* Tl2Ag(CO3)2 (C2/m): r2SCAN shifted to the HSE06 gap refractive index along the b axis at 589 nm 1.07, index of refraction at 17° to the a-axis for a wavelength of 589 nm 1.97, n(589 nm) at 45° from c 2.12
* CaGe3Se4 (Pm): r2SCAN shifted to the HSE06 gap n(589 nm) at 45° from c 4.08, index of refraction at 44° to the a-axis for a wavelength of 589 nm 4.36, refractive index along the b axis at 589 nm 4.78
* C10H18AgN3O6 (#2): r2SCAN+rVV10 shifted to the HSE06 gap n(589 nm) at 52° from the b axis 1.76, index of refraction at 41° to the a-axis for a wavelength of 589 nm 1.89, n(589 nm) at 30° from c 3.05
* Ca(HSeO3)2·H2O (#2): r2SCAN shifted to the HSE06 gap n(589 nm) at 45° from c 1.71, index of refraction at 44° to the a-axis for a wavelength of 589 nm 1.72, n(589 nm) at 28° from the b axis 1.79
* Tl2U2O7 (C2/m): r2SCAN shifted to the HSE06 gap refractive index along the b axis at 589 nm 2.06, index of refraction at 51° to the a-axis for a wavelength of 589 nm 2.22, n(589 nm) at 29° from c 2.24
* Cu2GaSbS4 (#31): r2SCAN shifted to the HSE06 gap refractive index n along [100] at λ = 589 nm 4.21, refractive index along the b axis at 589 nm 3.49, n (E ∥ c, λ = 589 nm) 3.72
* MgRhF6 (#149): r2SCAN shifted to the HSE06 gap RI at 589 nm (polarization ⊥ c) 1.82, n (E ∥ c, λ = 589 nm) 1.81
* KNaUF6 (P-3): r2SCAN+U shifted to the HSE06 gap RI at 589 nm (polarization ⊥ c) 1.52, n (E ∥ c, λ = 589 nm) 1.54
* Rb2KIF6 (#2): r2SCAN shifted to the HSE06 gap n(589 nm) at 22° from c 1.44, index of refraction at 589 nm for light polarized almost perpendicular to the ac-plane 1.60, index of refraction at 35° to the a-axis for a wavelength of 589 nm 1.60
* FrCeZnSe3 (#63): r2SCAN+rVV10 shifted to the HSE06 gap refractive index n along [100] at λ = 589 nm 2.21, refractive index along the b axis at 589 nm 2.11, n (E ∥ c, λ = 589 nm) 2.21
* AgZnPdF6 (#15): r2SCAN shifted to the HSE06 gap refractive index along the b axis at 589 nm 2.51, index of refraction at 12° to the a-axis for a wavelength of 589 nm 2.18, n(589 nm) at 12° from c 2.69
* K3YSc2Se6 (#12): r2SCAN+rVV10 shifted to the HSE06 gap index of refraction at 589 nm for light polarized perpendicular to the ab-plane 2.38, refractive index along the b axis at 589 nm 2.61, refractive index n along [100] at λ = 589 nm 2.61